Simulation summary

O vacancy with 2 added F atoms near the amorphous HfO2/amorphous SiO2 interface (in the amorphous SiO2, 0.8 Å away from interface 1) was studied in DFT (r2SCAN) (remark: one site in one model; a nearby site is lower; a lower state of another sort isn't counted; not checked against measurements), where its −ΔE for the capture of 2 free F atoms, EF at the VBM of a-HfO2 equals 7.11 eV.